First-principles data

Q: What does ωB97M-V//ωB97X-D3(BJ) give for gaseous SI2 (name: sulfur diiodide)?
A: The I 5p share of the extra electron's orbital in the relaxed anion is 53 %, the S 3p share of the extra electron's orbital in the relaxed anion is 43 % and the root-mean-square radius of the extra electron's orbital in the relaxed anion is 2.3 Å.

Task: estimate the ωB97M-V//ωB97X-D3(BJ) result for gaseous IF4 (name: iodine tetrafluoride).
Answer: I 5p share of the extra electron's orbital in the relaxed anion 66 %, F 2p share of the extra electron's orbital in the relaxed anion 32 % and root-mean-square radius of the extra electron's orbital in the relaxed anion 1.6 Å

Task: estimate the ωB97M-V//ωB97X-D3(BJ) result for gaseous SiFBrI2 (name: bromofluorodiiodosilane).
Answer: I 5p share of the extra electron's orbital in the relaxed anion 46 %, Si 3s share of the extra electron's orbital in the relaxed anion 28 %, Si 3p share of the extra electron's orbital in the relaxed anion 13 %, Br 4p share of the extra electron's orbital in the relaxed anion 6 % and root-mean-square radius of the extra electron's orbital in the relaxed anion 2.6 Å

Q: What does ωB97M-V//ωB97X-D3(BJ) give for gaseous SeI3 (name: selenium triiodide)?
A: The I 5p share of the extra electron's orbital in the relaxed anion is 72 %, the Se 4p share of the extra electron's orbital in the relaxed anion is 24 % and the root-mean-square radius of the extra electron's orbital in the relaxed anion is 2.8 Å.

Task: estimate the ωB97M-V//ωB97X-D3(BJ) result for gaseous SiClBrI2 (name: bromochlorodiiodosilane).
Answer: I 5p share of the extra electron's orbital in the relaxed anion 47 %, Si 3s share of the extra electron's orbital in the relaxed anion 28 %, Si 3p share of the extra electron's orbital in the relaxed anion 12 %, Br 4p share of the extra electron's orbital in the relaxed anion 5 % and root-mean-square radius of the extra electron's orbital in the relaxed anion 2.6 Å

Task: estimate the ωB97M-V//ωB97X-D3(BJ) result for gaseous RuI4 (name: ruthenium tetraiodide) (remark: a ground state's spin is unsure).
Answer: I 5p share of the extra electron's orbital in the relaxed anion 68 %, Ru 4d share of the extra electron's orbital in the relaxed anion 29 % and root-mean-square radius of the extra electron's orbital in the relaxed anion 2.5 Å

Task: estimate the ωB97M-V//ωB97X-D3(BJ) result for gaseous SO2I2 (name: diiododioxosulfur).
Answer: I 5p share of the extra electron's orbital in the relaxed anion 70 %, S 3s share of the extra electron's orbital in the relaxed anion 11 %, O 2p share of the extra electron's orbital in the relaxed anion 10 %, S 3p share of the extra electron's orbital in the relaxed anion 6 % and root-mean-square radius of the extra electron's orbital in the relaxed anion 2.4 Å

Task: estimate the ωB97M-V//ωB97X-D3(BJ) result for gaseous SiHBrI2 (name: bromodiiodosilane).
Answer: I 5p share of the extra electron's orbital in the relaxed anion 44 %, Si 3s share of the extra electron's orbital in the relaxed anion 23 %, Si 3p share of the extra electron's orbital in the relaxed anion 22 %, Br 4p share of the extra electron's orbital in the relaxed anion 6 % and root-mean-square radius of the extra electron's orbital in the relaxed anion 2.6 Å

Task: estimate the ωB97M-V//ωB97X-D3(BJ) result for gaseous GeMe2I2 (name: diiododimethylgermane).
Answer: I 5p share of the extra electron's orbital in the relaxed anion 40 %, Ge 4p share of the extra electron's orbital in the relaxed anion 27 %, Ge 4s share of the extra electron's orbital in the relaxed anion 20 %, C 2p share of the extra electron's orbital in the relaxed anion 7 % and root-mean-square radius of the extra electron's orbital in the relaxed anion 2.6 Å

Q: What does ωB97M-V//ωB97X-D3(BJ) give for gaseous CFBr2I (name: dibromofluoroiodomethane)?
A: The I 5p share of the extra electron's orbital in the relaxed anion is 42 %, the C 2p share of the extra electron's orbital in the relaxed anion is 17 %, the C 2s share of the extra electron's orbital in the relaxed anion is 17 %, the Br 4p share of the extra electron's orbital in the relaxed anion is 16 % and the root-mean-square radius of the extra electron's orbital in the relaxed anion is 2.3 Å.